clean W(110), reaction Hf(NMe2)4 → Hf(NMe2)3* + NMe2* (Hf(NMe2)4 = tetrakis(dimethylamido)hafnium) at a full inhibitor layer of acetylacetone (enol) (bound by Hacac → C5H7O2* + ½ H2; 2.7 per nm²), 1.48 nm² cell, gas at 10 Pa; transition-state theory on r²SCAN+rVV10 (remark: not checked against measurements; an unconfirmed saddle; the inhibitors move aside, over an unknown barrier; the product can fall back, so it assumes a further step that takes 1 s; with estimated vibrations); lg(r$_{net}$ / s⁻¹) per site, competing pathways excluded, T = 150 °C: -21.2; lg(r$_{net}$ / s⁻¹) per site, competing pathways excluded, T = 250 °C: -18.6; lg(r$_{net}$ / s⁻¹) per site, competing pathways excluded, T = 350 °C: -18.3
clean Ru(0001), reaction Hf(NMe2)4 → Hf(NMe2)3* + NMe2* (Hf(NMe2)4 = tetrakis(dimethylamido)hafnium) at a full inhibitor layer of methanesulfonic acid (bound by MeSO3H → CH3SO3* + ½ H2; 5.7 per nm²), 1.57 nm² cell, gas at 10 Pa; transition-state theory on r²SCAN+rVV10 (remark: not checked against measurements; a structure isn't fully relaxed; an inhibitor lifts off the surface, over an unknown barrier; from a constrained structure, not a true saddle; includes a rearrangement of the surface; the final products' energy is unknown; the inhibitors move aside, over an unknown barrier; with estimated vibrations); lg(r$_{net}$ / s⁻¹) per site, competing pathways excluded, T = 150 °C: -43.7; lg(r$_{net}$ / s⁻¹) per site, competing pathways excluded, T = 250 °C: -36.7; lg(r$_{net}$ / s⁻¹) per site, competing pathways excluded, T = 350 °C: -31.8
amorphous WO$_{3}$, OH coverage 4.1 nm⁻² (native WOx model), reaction [C4H12NSi]H* + Hf(NMe2)4 → [C4H12NSi]Hf(NMe2)3* + HNMe2 (Hf(NMe2)4 = tetrakis(dimethylamido)hafnium) at a full inhibitor layer of bis(dimethylamino)dimethylsilane (bound by SiMe2(NMe2)2 + 2 H* → SiC4H13N* + C2H7N; 2.0 per nm²), less one molecule per cell,, 1.46 nm² cell, gas at 10 Pa; transition-state theory on optB88-vdW//r²SCAN+rVV10 (remark: not checked against measurements; one patch of a glass that a learned potential made; with estimated vibrations); lg(r$_{net}$ / s⁻¹) per site, competing pathways excluded, T = 150 °C: -1.9; lg(r$_{net}$ / s⁻¹) per site, competing pathways excluded, T = 250 °C: -2.3; lg(r$_{net}$ / s⁻¹) per site, competing pathways excluded, T = 350 °C: -2.5
TiN(111) surface with 1 ML of F at the lattice positions of the next N layer, reaction F* + HfCl4 → Cl* + HfFCl3, 0.93 nm² cell, gas at 10 Pa; transition-state theory on optB88-vdW//r²SCAN+rVV10 (remark: r2SCAN+rVV10 missed its lab check on sticking probabilities); lg(r$_{net}$ / s⁻¹) per site, competing pathways excluded, T = 150 °C: -8.7; lg(r$_{net}$ / s⁻¹) per site, competing pathways excluded, T = 250 °C: -7.1; lg(r$_{net}$ / s⁻¹) per site, competing pathways excluded, T = 350 °C: -6.1; lg(r$_{net}$ / s⁻¹) per site, competing pathways excluded, T = 450 °C: -5.3
a-Si$_{3}$N$_{4}$ with 4.3 NH$_{2}$/nm² and 4.3 NH/nm², reaction [C2H3O2]* + HfCl4 → Cl* + [C2H3O2]HfCl3 at a full inhibitor layer of acetic acid (bound by AcOH + NH2* → C2H3O2* + NH3; 4.3 per nm²), 1.16 nm² cell, gas at 10 Pa; transition-state theory on rev-vdW-DF2//r²SCAN+rVV10 (remark: not checked against measurements; its edge-sharing tetrahedra may be unusually reactive; one patch of a glass that a learned potential made; the slab has a lower form; with estimated vibrations); lg(r$_{net}$ / s⁻¹) per site, competing pathways excluded, T = 150 °C: -19.4; lg(r$_{net}$ / s⁻¹) per site, competing pathways excluded, T = 250 °C: -13.3; lg(r$_{net}$ / s⁻¹) per site, competing pathways excluded, T = 350 °C: -10.5
methylated amorphous SiO2 (a model of SiOCH), with 2.8 Si-CH3 and 1.4 OH per nm², reaction O-H* + CoCp2 → O-Co(C5H5)* + CpH (CoCp2 = bis(cyclopentadienyl)cobalt) at a full inhibitor layer of acetic acid (bound by AcOH + OH* → C2H3O2* + H2O; 0.7 per nm²), 1.45 nm² cell, gas at 10 Pa; transition-state theory on rev-vdW-DF2//r²SCAN+rVV10 (remark: not checked against measurements; from a constrained structure, not a true saddle; one patch of a glass that a learned potential made; the slab may have a lower form; the true top may be higher; with estimated vibrations); lg(r$_{net}$ / s⁻¹) per site, competing pathways excluded, T = 150 °C: -14.7; lg(r$_{net}$ / s⁻¹) per site, competing pathways excluded, T = 250 °C: -11.8; lg(r$_{net}$ / s⁻¹) per site, competing pathways excluded, T = 350 °C: -9.9
Cu2O(100) with 5.6 bridging OH per nm² (a model of copper's native oxide), reaction [C2H3O2]* + Ru(tmm)(CO)3 → [C2H3O2]Ru(tmm)(CO)2* + CO (Ru(tmm)(CO)3 = tricarbonyl(trimethylenemethane)ruthenium) at a full inhibitor layer of acetic acid (bound by AcOH + OH* → C2H3O2* + H2O; 5.6 per nm²), less one molecule per cell,, 1.43 nm² cell, gas at 10 Pa; transition-state theory on r²SCAN+rVV10 (remark: not checked against measurements; an unconfirmed saddle; with estimated vibrations); lg(r$_{net}$ / s⁻¹) per site, competing pathways excluded, T = 150 °C: -17.9; lg(r$_{net}$ / s⁻¹) per site, competing pathways excluded, T = 250 °C: -14.8; lg(r$_{net}$ / s⁻¹) per site, competing pathways excluded, T = 350 °C: -12.6
amorphous TiO2 with 4.1 OH per nm², reaction O-H* + hexyne → O-(hexyne·H)* (hexyne = 3-hexyne), 1.46 nm² cell, gas at 10 Pa; transition-state theory on ωB97M-V//r²SCAN+rVV10 (remark: r2SCAN+rVV10 missed its lab check on sticking probabilities; one patch of a glass that a learned potential made; the product can fall back, so it assumes a further step that takes 1 s; the saddle may be that of another motion); lg(r$_{net}$ / s⁻¹) per site, competing pathways excluded, T = 150 °C: -4.7; lg(r$_{net}$ / s⁻¹) per site, competing pathways excluded, T = 250 °C: -4.5; lg(r$_{net}$ / s⁻¹) per site, competing pathways excluded, T = 350 °C: -6.0; lg(r$_{net}$ / s⁻¹) per site, competing pathways excluded, T = 450 °C: -7.3